At the SevenNet-l3i5 (machine-learned potential) level, monoclinic SnSi₄Ge₅ (Cm, #8) (+3% uniaxial strain along [001]) shows an E_strain of 5.943 meV/atom and a longitudinal stress in uniaxial tension (+) or compression (−) of 2.753 GPa.